DFT results

| formula | space group | method | reflectance (450 nm) [%] | reflectance (550 nm) [%] | reflectance (633 nm) [%] | reflectance (650 nm) [%] |
|---|---|---|---|---|---|---|
| Ba2Ag3In5 | No. 115 | r2SCAN | 58 | 62 | 57 | 58 |